Calculated properties

Formula & Space group & Theory & Result \\
\hline
NiGa2VO6 & C2/c & r2SCAN+U & Curie Weiss temperature 21 K \\
hexagonal Sc3Ir2Ga3 & #189 & r2SCAN & computed band gap with spin-orbit coupling 0.00 eV \\
La4Ag3Ga & P4/mmm & r2SCAN & elastic constant (C11) 70.5 GPa; elastic constant (C12) 45.0 GPa; elastic constant (C13) 46.8 GPa; elastic constant (C33) 71.4 GPa; elastic constant (C44) 24.2 GPa; elastic constant (C66) 27.7 GPa \\
orthorhombic VRh5Ir6 & #71 & r2SCAN & mean interband ε2 from 800 to 2500 nm 101 \\